Calculations on Cd₄HgS₅(11-20) surface (R3m, rhombohedral) (8.3 Å film) with PBEsol+D3(BJ) yield an electron affinity χ of 4.18 eV. With MACE-MPA-0+D3(BJ) (machine-learned potential), we obtain for a neutral Zr monovacancy in HfZrS₄ (P-3m1, trigonal) (24-atom cell, from the pure elements) a formation enthalpy of 9.28 eV. Calculations on ScGa₃O₆ (R3, rhombohedral) with LDA (remark: doubtful) yield a harmonic mean of the directional hole effective masses of 1.843 mₑ. Calculations on Se incorporated on the Cl sublattice in Ca₂H₂ClBr (P4mm, tetragonal) (1 in 4) with PBE+D3(BJ) yield a total spin magnetic moment of the cell of 0.926 μB and a largest local spin magnetic moment μ_spin of 0.428 μB.